Computed values

compound  space group  case  method  E_surf with the bulk solid and H2 molecules as reference states [J m-2]
Si  No. 11  (110) face, 9.7 Å film, hydrogen-capped  PBEsol  0.113